Calculated properties

r2SCAN+U gives Fe2Mg3O7 in #36 a mh* (∥ c) of 1.4 m_e, a hole effective mass along [100] of 3.4 m_e and a hole effective mass along [010] of 13 m_e. HSE06 predicts that Na6Br5Cl in #12 has a calculated min. direct gap of 5.56 eV, a bandgap calculated with spin–orbit coupling (SOC) of 5.39 eV and a calculated lowest direct bandgap including spin-orbit interaction of 5.39 eV. r2SCAN gives ZnNiCoFe in #216 a Bader volume averaged over Fe sites of 10.9 Å³, a Bader volume averaged over Co sites of 11.8 Å³, a Bader volume averaged over Ni sites of 12.2 Å³ and a Bader volume averaged over Zn sites of 11.0 Å³. r2SCAN shifted to the HSE06 gap predicts that YEr2Li3Se6 in #12 has a static refractive index n(0) of 2.45, an ε∞ of 6.03, a refractive index at 589 nm of 2.62, a birefringence Δn at long wavelengths of 0.104, a Δn(589 nm) of 0.143 and a direct absorption onset at α = 1 μm⁻¹ of 3.60 eV. r2SCAN gives Al5CuY6 in #65 a reflectivity at 450 nm of 55 %, a reflectivity at 550 nm of 58 %, a reflectivity at 633 nm of 59 % and a reflectivity at 650 nm of 59 %. r2SCAN shifted to the HSE06 gap predicts that LaKO2 in #194 has a static refractive index n(0) of 1.84, an ε∞ of 3.37, a refractive index at 589 nm of 1.87, a birefringence Δn at long wavelengths of 0.095, a Δn(589 nm) of 0.104 and an Abbe number of 36. r2SCAN predicts that Al2Mo3Ge4 in #5 has a reflectivity at 450 nm of 51 %, a reflectivity at 550 nm of 49 %, a reflectivity at 633 nm of 49 % and a reflectivity at 650 nm of 49 %. r2SCAN+rVV10 gives 2H-chromium diselenide a dE_g/dP of -93.6 meV/GPa, a calculated change in band gap per unit volumetric strain of 2.93 eV, a calculated hydrostatic deformation potential of the lowest direct gap (dE/d ln V) of -0.28 eV, a slope of ln(magnetic moment) vs. ln(volume) of 0.55 and a bulk modulus B of 31.3 GPa.